First-principles data

## (101) face of alpha-cristobalite SiO₂ carrying 4.9 hydroxyls per square nanometre as single silanols, Si atom (in C8H23OSb2Si2; bonded to 3 C and Sb; one of 2 alike) of the adsorbed product of the step O-Sb(OEt)2* + Sb(SiMe3)3 → O-Sb(OEt)(Sb(SiMe3)2)* + SiMe3(OEt) (earlier: Sb(OEt)3 binds at O-H and loses OEt as EtOH), at a coverage of 0.61/nm²
r²SCAN on r²SCAN+rVV10 geometries results
remark: the product may have lower forms; less sure, as electrons probably drifted into a level that the hole pulls down
atoms-in-molecules (AIM) charge on Si with the core vacancy present and its charge counted: 1.22 e
change in adsorbate Bader electron population from the ground state to the core-hole state (overestimates electron transfer): 0.08